Task: estimate the GGA-PBE result for Pb2HfTiO6 [I4mm, no. 107] (remark: doubtful).
Answer: mean electron effective mass 0.86 m_e

Q: What does GFN1-xTB (tight binding) give for SnGeSi4N8 [Pm, no. 6] ((001) biaxial strain, ε = -2%) (remark: doubtful)?
A: The mean electron effective mass is 1.61 m_e.

Q: What does GGA-PBEsol give for Cd2SnSiO6 [R3, no. 146] ((10-10) biaxial strain, ε = -2.4%)?
A: The mean electron effective mass is 0.22 m_e.

Q: What does DFT-LDA give for BiYO2Te [I4mm, no. 107]?
A: The mean electron effective mass is 0.19 m_e.

Q: What does GGA-PBE give for hexagonal LaH3O3?
A: The mean electron effective mass is 0.58 m_e.

Q: What does DFT-LDA give for LaYSc2O6 [Cm, no. 8] ((001) biaxial strain, ε = -1%)?
A: The mean electron effective mass is 1.30 m_e.

Experiment gives SnO2 (P42/mnm) an electron mass of 0.3 m_e (density-of-states).
Q: What does GGA-PBEsol give for stannic oxide [P42/nmc, no. 137]?
A: The mean electron effective mass is 0.15 m_e.

Q: What does GGA-PBE give for Cs2PdI2F4 [C2/m] (-0.5% uniaxial strain along [010]) (remark: doubtful)?
A: The mean electron effective mass is 0.21 m_e.

Q: What does GGA-PBEsol give for LaYAl2O6 [P-3m1, no. 164]?
A: The mean electron effective mass is 0.40 m_e.

Task: estimate the r²SCAN result for HgZnS2 [Cm, no. 8] ((001) biaxial strain, ε = -0.8%).
Answer: mean electron effective mass 0.11 m_e

Q: What does MS2 give for In2AlP2As [P3m1] (on the lattice of Ga2AlP2As)?
A: The mean electron effective mass is 0.34 m_e.

Task: estimate the BLYP result for ZnV2O6 [C2/m] (remark: doubtful).
Answer: mean electron effective mass 2.80 m_e

Task: estimate the LAK result for SnHf3O8 [Immm].
Answer: mean electron effective mass 0.55 m_e

Q: What does GLLB-SC give for a 2D slab of Mo2S3Se (isotropic in-plane strain of +0.5%)?
A: The mean electron effective mass is 0.47 m_e.

In the lab, unstrained ZnO (P63mc) shows an electron mass of 0.24 m_e (298 K).
Task: estimate the PW91 result for wurtzite ZnO [P63mc] (+2% uniaxial strain along [1-100], other dimensions held).
Answer: mean electron effective mass 0.15 m_e

Q: What does GGA-PBEsol give for Li8GeO6 [R-3]?
A: The mean electron effective mass is 0.65 m_e.

Q: What does DFT-LDA give for ZrTi3O8 [C222] (+1.5% uniaxial strain along [001])?
A: The mean electron effective mass is 0.60 m_e.

Q: What does GGA-PBEsol give for YYbAl2O6 [P-3m1, no. 164] (+1.2% shear, axes [1-100] and [0001])?
A: The mean electron effective mass is 0.39 m_e.

Task: estimate the PBE+D3(BJ) result for Al4TeSeS2 [P3m1, no. 156] (+2% uniaxial deformation along [11-20]) (remark: doubtful: the gap is so narrow that the bands may be inverted).
Answer: mean electron effective mass 0.61 m_e

Task: estimate the GGA-PBEsol result for MoPO5 [P4/n] (remark: doubtful).
Answer: mean electron effective mass 1.32 m_e

Task: estimate the GGA-PBE result for BaSrHf2O6 [P4/mmm] (-1% uniaxial strain along [010]).
Answer: mean electron effective mass 0.48 m_e

Task: estimate the GGA-PBEsol result for Mg3Cd2Zn3S8 [Cmm2, no. 35] (in the unit cell of Mg3Cd2Zn3Se8).
Answer: mean electron effective mass 0.17 m_e

Q: What does DFT-LDA give for Cs3BrI2 [P4/mmm] (+0.5% biaxial strain in the (001) plane)?
A: The mean electron effective mass is 0.27 m_e.

Task: estimate the GGA-PBE result for NaLaZr2O6 [Pmma] (+3.6% biaxial strain in the (010) plane, other dimensions held) (remark: doubtful).
Answer: mean electron effective mass 0.81 m_e

Q: What does GLLB-SC give for Mg3Cd2ZnSe6 [P1, no. 1] (P1-ordered, unlike-pair fraction 60%)?
A: The mean electron effective mass is 0.18 m_e.

Q: What does r²SCAN give for sodium germanate [Cmc21, no. 36] (at 10 GPa)?
A: The mean electron effective mass is 0.44 m_e.

Q: What does PBE+D3(BJ) give for CdZn3S4 [Cm, no. 8] (at 12 GPa)?
A: The mean electron effective mass is 0.18 m_e.

Q: What does PW91 give for Mg2Zn2S3Se [Amm2, no. 38]?
A: The mean electron effective mass is 0.20 m_e.

Q: What does PBE+D3(BJ) give for MoSSe [P-6m2] (+2% biaxial strain in the (0001) plane)?
A: The mean electron effective mass is 0.58 m_e.

Q: What does r²SCAN give for GeSi2N4 [Pm] (-3% biaxial strain in the (100) plane)?
A: The mean electron effective mass is 0.42 m_e.

Q: What does GGA-PBE give for HfTiSe4 [I41/amd, no. 141]?
A: The mean electron effective mass is 0.70 m_e.

Q: What does GGA-PBE give for Mg5S2Se2Te [I4mm, no. 107]?
A: The mean electron effective mass is 0.37 m_e.